First-principles data

Nb<sub>2</sub>SbO<sub>7</sub>F (Cmmm, orthorhombic), biaxially strained by -3% in the (001) plane; mBJ; harmonic average of the effective mass of holes over crystal directions 2.788 m_e
MoSr<sub>3</sub>O<sub>6</sub> (C2/m, monoclinic), uniaxial strain ε = -1.5% along [010]; GW (G0W0@r2SCAN); calculated band gap 3.9 eV